Task: estimate the LAK on r2SCAN geometries result for an O atom (bonded to 1 In and 3 Zn; 2.54 Å from the defect) at an O vacancy (charge +2; the missing O was bonded to 1 In and 3 Zn; nearest metals Zn at 2.1 Å, In at 2.2 Å, Zn at 2.7 Å, Zn at 2.8 Å and Ga at 3.3 Å) in low-density amorphous structure of InGaZnO4 at 5.53 grams per cubic centimetre (remark: such values missed their lab check; a learned potential made the glass).
Answer: quadrupole coupling C_Q of ¹⁷O -3.21 MHz

Q: What does HSE06 on r2SCAN geometries give for an O atom (bonded to 3 In and 1 Zn; to 3 In without the defect; 2.90 Å from the defect) at an O vacancy (charge 0; the missing O was bonded to 3 In and 1 Ga; nearest metals In at 1.4 Å, Ga at 2.1 Å, In at 2.3 Å, In at 2.6 Å and Zn at 3.3 Å) in amorphous InGaZnO_x (In/Ga/Zn molar ratio 3/2/1) (remark: such values missed their lab check; a learned potential made the glass; it may ionize in a larger cell; the sign means little, as η is near 1)?
A: The quadrupole coupling C_Q of ¹⁷O is 3.04 MHz.